Formula; Symmetry; Functional; Mixing energy relative to InAu2SbBi2 and SnAu2SbBi2 in the R3m structure [meV per atom]
InSnAu4Sb2Bi4; Pm, #6; HSE; 2.139